Computed values

InAl3As2P2 in P3m1, -1.5% uniaxial strain along [11-20], other dimensions held by mBJ -> mean electron mass 0.41 m_e
C$_4$H$_5$N$_3$Se in P-1 by SOGGA11 -> mean electron mass 2.85 m_e
Mg$_2$Si$_2$SbPAs$_2$ in C2 by EV93 -> mean electron mass 0.31 m_e
Sr3V2O8 in R-3m, +3% biaxial strain in the (0001) plane by PBEsol -> mean electron mass 2.00 m_e
InGa5Te3Se3 in Cm, +1% biaxial strain in the (001) plane, other dimensions held by r2SCAN+D3(BJ) -> mean electron mass 0.27 m_e
PbCO$_3$ in Pmmn, at 4 gigapascals by HSE06 -> mean electron mass 1.25 m_e
BaSrLaBiO$_6$ in Cm, keeping the BaSrLaTaO$_6$ lattice by LDA -> mean electron mass 0.49 m_e
Sr4ZnCdSn4O2S12 in P-4 by r2SCAN+rVV10 -> mean electron mass 0.27 m_e